Experiment gives unstrained TiO2 (phase not stated) a band gap of 3.2 eV (pure). At the HSEsol level, TiO2 (P42/nmc) (on the lattice of HfO2) shows a calculated electronic band gap of 3.1 eV.
When unstrained InGaO3 (β-Ga2O3 type, C2/m) is measured, the band gap is 3.3 eV (approximate). At the HSE06@PBE level, InGaO3 (R3c) (+0.8% biaxial strain in the (11-20) plane) shows a calculated electronic band gap of 3.2 eV.
In the lab, GeBi4Te7 (P-3m1) shows a band gap of 0.21 eV (electrical resistivity). At the DFT-r2SCAN level, GeBi4Te7 (P-3m1) shows a calculated electronic band gap of 0.6 eV.
According to rSCAN, Sc6Se2Te7 (C2/m) has a calculated electronic band gap of 0.9 eV.